Simulation summary

Task: estimate the r2SCAN+rVV10 result for a freestanding (001)-oriented monoclinic HfO₂ (P21/c) thin film with a thickness of 6 cation layers (in-plane lattice relaxed, with areas as cut, bare) (remark: not checked against measurements).
Answer: surface energy γ (mean of both faces) 1.82 J/m^2, excess energy over the monoclinic bulk crystal (space group P21/c) 498.9 meV per cation and magnitude of the vacuum-level step across the film 0.00 eV

Q: What does r2SCAN on r2SCAN+rVV10 geometries give for a Pca2_1 ZrO₂ (011) slab in vacuum (8 cation layers) (polar axis c, with 1 × (O replaced by NH) on each face per 38 Å² cell, faces named by its polarization as cut) (remark: not checked against measurements; the film left that phase as it relaxed, and what it became depends on the search; sensitive to the arrangement of H)?
A: The vacuum level offset ΔE_vac (positive polar face minus negative polar face) is 0.00 eV.

Q: What does transition-state theory with Eckart tunneling on ωB97M-V//ωB97X-D3(BJ) give for the bimolecular gas-phase exchange NbF₅ + SiCl₄ → NbClF₄ + SiCl₃F (remark: not checked against measurements)?
A: The log₁₀ reaction probability per collision (100 °C, high-pressure limit) is -13.3, the log₁₀ reaction probability per collision (200 °C, high-pressure limit) is -11.6, the log₁₀ reaction probability per collision (300 °C, high-pressure limit) is -10.4 and the log₁₀ reaction probability per collision (400 °C, high-pressure limit) is -9.6.

Q: What does DFT (r2SCAN) give for a Zn atom (bonded to 4 O; 3.55 Å from the defect) at interstitial H (charge -1; as H on metal; nearest metals In at 1.9 Å, Ga at 2.0 Å, Ga at 2.1 Å, Ga at 2.8 Å and Zn at 3.4 Å) in amorphous mixed oxide of indium, gallium and zinc in the atomic proportions 4:2:3 (remark: such values missed their lab check; a learned potential made the glass; usually not the lowest form at this charge)?
A: The ⁶⁷Zn NMR quadrupolar coupling parameter C_Q is -25.1 MHz and the electric field gradient asymmetry parameter is 0.86.

Task: estimate the RPBE + harmonic transition-state theory on rescaled r2SCAN geometries and vibrations result for hydrogen diffusing interstitially in CNTi₂ in I4₁/amd, #141 (no tunneling, in the fastest direction, along [001], under 1 bar of H2, as if the solution stayed dilute and no compound formed) (remark: not checked against measurements).
Answer: log₁₀ of the permeability Φ (atoms m⁻¹ s⁻¹) at 100 °C -10.3, log₁₀ of the permeability Φ (atoms m⁻¹ s⁻¹) at 400 °C 2.9 and log₁₀ of the permeability Φ (atoms m⁻¹ s⁻¹) at 800 °C 9.0

Q: What does r2SCAN + Boltzmann transport with a constant relaxation time give for Ba₂Bi₄Cd₃ in Cmce, #64 (r2SCAN structure, axes a < c < b) (remark: this method missed its lab check on Hall coefficients for a constant mean free path; without dispersion, so weakly bound layers or chains may lie too far apart; the mean Hall coefficient's sign depends on the scattering that is assumed; may not be converged; so anisotropic that a polycrystal's value can lie far from the mean)?
A: The ordinary Hall effect (OHE) coefficient in a weak a-axis magnetic field at 295 K (negative for electrons) is -20.6 ×10⁻¹⁰ m³/C, the 295 K ordinary Hall coeff. (low field, B along b, − for electrons, + for holes) is -0.789 ×10⁻¹⁰ m³/C, the initial slope dρ_H/dB of the ordinary Hall resistivity at 295 K for B ∥ c (negative if electron-like) is -5.42 ×10⁻¹⁰ m³/C and the directionally averaged low-field Hall coefficient R0 at T = 295 K is -8.94 ×10⁻¹⁰ m³/C.

Q: What does r2SCAN+rVV10//rev-vdW-DF2 give for the reaction CNH2* → NH2* + C* on Si-terminated TiSi(210) (axes b < c < a) (remark: not checked against measurements; the surface itself rearranges)?
A: The reaction energy E_rxn, non-interacting separate adsorbates is 0.29 eV.

Q: What does DFT (PBEsol) give for tetragonal P42/nmc Hf₀.₅Zr₀.₅O₂ (clamped to the polar phase's (111) plane at -2% biaxial strain, in its own lowest orientation, one quasi-random Hf16Zr16O64 cell) (remark: not checked against measurements; the tetragonal cell is distorted, and is tetragonal only on average)?
A: The one third of the trace of the optical dielectric tensor is 5.19.

Q: What does a mean-field microkinetic model on RPBE//rev-vdW-DF2 (worse than guessing on published processes) give for the CpRu(CO)2Me/O₂/H₂ thermal ALD process for Ru on Ru(0001) (doses: 10 Pa for 2 s then 100 Pa for 10 s then 100 Pa for 10 s, with 5 s purges) (remark: this model missed its lab check; the model has no sink for the precursor's carbon, so any that stays limits growth; self-limited growth)?
A: The net Ru deposition per ALD cycle at 200 °C is 0.74 atoms/nm² and the net Ru deposition per ALD cycle at 300 °C is 0.62 atoms/nm².

Q: What does PBE0-D3(BJ)/SMD//B3LYP-D4 with 12 explicit outer waters give for [Cu(H₂O)₆]^2+ + C₂H₆O₂ <=> [Cu(C₂H₆O₂)(H₂O)₅]^2+ + H₂O (aqueous) (ligand, in any protonation state: ethylene glycol) (remark: the same calculation in ωB97M-V/SMD missed its lab check; the method's mean absolute error on like measurements is 2.2 log units; a species often fell apart among outer waters)?
A: The log stability constant (log₁₀ K) at 25 °C is 0.0.

Task: estimate the DFT (LDA) result for antipolar orthorhombic (Pbca) Hf0.5Zr0.5O2 with Yb on 6.25% of the cation sites and compensating vacancies on 1.56% of the O sites (stress-free, one quasi-random Hf15Zr15Yb2O63 cell) (remark: not checked against measurements).
Answer: shortest edge length of the pseudo-cubic unit cell 4.980 Å, intermediate axis length of the pseudocubic unit cell 5.040 Å and largest of the three pseudocubic cell lengths 5.201 Å

Q: What does HISS give for a Ge dangling bond (backed by three Si) with added H near the interface of SiO2 on relaxed Si0.75Ge0.25(001) (0.6 Å into the Si0.75Ge0.25 from interface 2) (remark: one site in one model; a lower structure may be missing; the same calculation in HSE06 missed its lab check)?
A: The passivation reaction energy relative to H₂ molecules, with the Fermi level at Si₀.₇₅Ge₀.₂₅ midgap (negative if exothermic) is -1.10 eV.